Simulation summary

| formula | symmetry | case | method | result |
|---|---|---|---|---|
| V5W2Cr | I4/mmm | Ni substituting for Cr, 1 in 4 | HSE06 | D(E) averaged from about 0.4 eV below to about 0.4 eV above E$_F$ 0.748 states/eV per atom |
| InAu$_{12}$Mg$_3$ | P4/mmm, No. 123 | - | r2SCAN+rVV10 | D(E) averaged from about 0.4 eV below to about 0.4 eV above E$_F$ 0.305 states/eV per atom |
| MgPt5Ga | P4/mmm | neutral Pt vacancy (12-fold site), 28-atom cell, from the pure elements | r2SCAN | defect formation enthalpy ΔH$_f$ 0.9 eV |
| Zn2InSb2 | P-3m1 | (11-20) surface, 4.3 Å film | r2SCAN | D(E) averaged from about 0.2 eV below to about 0.2 eV above E$_F$ 0.348 states/eV per atom |